Simulation summary

When a free-standing (111) film of 5 cation layers cut from monoclinic (P21/c) HfO2 (with 1 HF taken up on each face per 49 Å² cell) is calculated with r2SCAN+rVV10 (remark: not checked against measurements), the CN_eff (cation layer 1 from the surface, two-face average) is 5.9, the CN_eff (cation layer 2 from the surface, two-face average) is 6.6 and the CN_eff (cation layer 3 from the surface, two-face average) is 6.8.
When a free-standing (-111) film of 5 cation layers cut from monoclinic (P21/c) Hf0.5Zr0.5O2 (Hf and Zr in alternate planes, 1×2 cell, bare) is calculated with r2SCAN+rVV10 (remark: not checked against measurements), the CN_eff (cation layer 1 from the surface, two-face average) is 5.8, the CN_eff (cation layer 2 from the surface, two-face average) is 6.8 and the CN_eff (cation layer 3 from the surface, two-face average) is 6.7.
When a free-standing (011) film of 12 cation layers cut from antipolar orthorhombic (Pbca) ZrO2 (indexed on a 10.1 × 5.3 × 5.1 Å cell, bare) is calculated with r2SCAN+rVV10 (remark: not checked against measurements), the CN_eff (cation layer 1 from the surface, two-face average) is 4.7, the CN_eff (cation layer 2 from the surface, two-face average) is 6.3, the CN_eff (cation layer 3 from the surface, two-face average) is 6.8, the CN_eff (cation layer 4 from the surface, two-face average) is 6.8, the CN_eff (cation layer 5 from the surface, two-face average) is 6.8 and the CN_eff (cation layer 6 from the surface, two-face average) is 6.8.